Simulation summary

F8 O1 V2 (C2/c)
functional: r²SCAN+U+rVV10
rigidity modulus: 18 GPa
modulus of elasticity: 44 GPa